According to rev-vdW-DF2, AlIn3ScN5 (space group R3m) (+2% axial strain in the [1-100] direction) has a calculated bandgap energy of 0.5 eV.